Computed values

Fe6 cluster on W(110), most stable of the structures adsorbed flat
functional: r2SCAN+rVV10
minimum Fe–Fe distance within the cluster: 2.54 angstrom
minimum distance to surface W atoms: 2.41 angstrom
cluster charge by Bader (QTAIM) partitioning: -0.16 e
sum of the Hirshfeld spin moments of the cluster atoms: 18.2 μB
cluster/support interaction energy with the isolated cluster kept at its adsorbed geometry (positive for attraction): 18.45 eV

a 3-atom Fe cluster on bare TiN(100), lowest flat-lying form
functional: r2SCAN+rVV10
minimum Fe–Fe distance within the cluster: 2.28 angstrom
minimum distance to surface N atoms: 1.84 angstrom
cluster charge by Bader (QTAIM) partitioning: 0.20 e
sum of the Hirshfeld spin moments of the cluster atoms: 9.4 μB
cluster/support interaction energy with the isolated cluster kept at its adsorbed geometry (positive for attraction): 5.56 eV